Calculated properties

When BaLaNO (space group R3m) (-2.4% biaxial strain in the (0001) plane) is calculated with DD-r2SCANH, the computed E_gap is 1.96 eV.
When VBaCl6 (space group R-3) (120° spiral magnetic order) is calculated with hybrid DFT (HSE06), the maximum site-projected spin moment is 1.028 Bohr magnetons.